Simulation summary

crystal & space group & case & functional & adsorption energy of O on a metal or metalloid ion [eV] \\
\hline
Ni$_{29}$Ir$_2$O$_{32}$ (01-18) surface & #166 & on: cation & r2SCAN+U & 0.29 \\
Ra$_2$CeOsO$_6$ (100) surface & #225 & on: cation & r2SCAN meta-GGA & -0.39 \\
CaCoZr$_2$O$_6$ (0001) surface & #148 & on: cation & r2SCAN meta-GGA & 2.40 \\